First-principles data

According to GGA-PBEsol, a single W adatom on bare rutile TiO2(110) (unreacted adsorbed state) (remark: the same calculation in r2SCAN+rVV10 missed its lab check; rests on an intact structure that is metastable against reacting with the surface; depends on the slab's thickness) has a single-atom adsorption strength relative to the gas-phase atom (higher = more strongly bound) of 4.64 eV.
According to r2SCAN+rVV10, yttrium-doped HfO2, antipolar orthorhombic phase (Pbca), 12.5% of cation sites doped, 3.12% of oxygen sites vacant as compensation (Hf28Y4O62 SQS supercell, one configuration, matched to the polar phase's (111) plane at +2% biaxial strain, own lowest-energy orientation) has a crystal volume per cation-sublattice site of 34.41 Å³ and an average in-plane normal stress, (σ_1 + σ_2)/2, tension positive of 5.4 GPa.
According to LAK on r2SCAN geometries, an O atom (bonded to 3 Ga; 3.33 Å from the defect) at an O vacancy (charge +2; the missing O was bonded to 2 Ga and 1 Zn; nearest metals Ga at 1.9 Å, Ga at 2.1 Å, Zn at 2.5 Å, Ga at 3.4 Å and Ga at 3.5 Å) in amorphous Ga-Zn oxide (Ga:Zn = 2:1) (remark: such values missed their lab check; a learned potential made the glass) has a ¹⁷O quadrupole coupling C_Q (eQV_zz/h) of 4.36 MHz.
According to r2SCAN ΔSCF on HSE06 geometries, a Si atom (bonded to 4 C at 1.88 to 1.91 Å; 4.5 Å from the defect's centre; 6.8 Å into the 4H-SiC from the interface) at interstitial H (charge +1; 4.8 Å into the 4H-SiC from the interface) in a stack of nitrided SiO2/4H-SiC(11-20) (remark: atoms' shifts narrowly missed their lab check; one small model of the interface; the frozen core made Si's shifts 12% too large in test molecules) has a Si 2p BE shift vs. the same atom without the defect of 0.38 eV.
At the HSE06 + transition-state theory with r2SCAN prefactors level, interstitial H in amorphous In-Ga-Zn oxide (In:Ga:Zn = 2:1:2) (161-atom sample no. 6) (remark: a learned potential made the glass; the activation energy is too high, to judge by measurements) shows an E_a(D) of the defect (q = +1, 100–400 °C) of 1.15 eV and a log D_0 (base 10, D_0 in cm²/s) from the Arrhenius relation D = D_0 exp(-E_a/kT), q = +1, 100 to 400 °C of -1.7.
According to HSE06 hybrid DFT, a Ge vacancy near the interface of pseudomorphic Si on Si0.75Ge0.25(001) (Si0.75Ge0.25 side of interface 1, d = 7.5 Å, NN = 2 Ge + 2 Si) (remark: one site in one model; one charge is only metastable; includes a wider rearrangement of the stack; this method missed its lab check) has a (+2/+1) charge transition level above the VBM of Si0.75Ge0.25 of -0.08 eV, a trap level (+2/+1) below E_C of Si0.75Ge0.25 of 1.09 eV, an E_t − E_v (+2/+1), Si of 0.08 eV and an E_CBM(Si) − ε(+2/+1) of 0.90 eV.
At the harmonic transition-state theory on rev-vdW-DF2 level, the reaction Al(C2H5)(Cp)* → Al(C2H5)* + (Cp)* on Al-terminated NiAl(100) (remark: this method missed its lab check on barriers; an adsorbate's ring lies on the surface, and has nearly left its metal) shows a log10(k_f/s⁻¹) at 200 °C of 9.3, a log10(k_f/s⁻¹) at 300 °C of 10.0 and a log10(k_f/s⁻¹) at 400 °C of 10.6.
According to HSE06 hybrid DFT, a F–O defect pair (F_O–O_N) in sinoite (disilicon dinitride oxide) (spin-1/2 center with charge +1 and roughly C1 symmetry) (remark: this charge is never the stable one) has a net spin magnetization summed over all F sites of 0.12 electrons, a net spin magnetization summed over all N sites of 0.14 electrons, a net spin magnetization summed over all O sites of 0.15 electrons and a net spin magnetization summed over all Si sites of 0.59 electrons.